Calculated properties

## AgAu₄Zr (F4̄3m)
EAM (force field) results
bulk modulus: 136 GPa

## rock-salt magnesium selenide (Fm3̄m)
r2SCAN+D3(BJ) results
highest zone-centre vibration of the computed cell: 335.1 cm⁻¹

## In₃Nb (I4/mmm)
hybrid DFT (HSE06) results
volume: 20.6 Å³ per atom

## HgBiSbF8 (Cm)
DFT (r2SCAN) results
mean electron effective mass: 1.48 electron masses

## Mg₂Sn₂Sr (I4/mmm), -1.2% strain applied along the [110] axis
DFT (r2SCAN) results
remark: without LO-TO splitting
highest zone-center phonon frequency: 252 cm⁻¹

## Ba2RuCuN (P4/mmm)
vdW-DF-cx results
volume: 24.1 Å³ per atom

## Ba3SrZn2As2Sb2 (Pm)
DFT-PBEsol results
lowest optical phonon at the zone centre (negative if imaginary): 36.22 cm⁻¹

## Hf₂Pd (I4/mmm)
DFT (r2SCAN) results
remark: without LO-TO splitting
highest zone-center phonon frequency: 173 cm⁻¹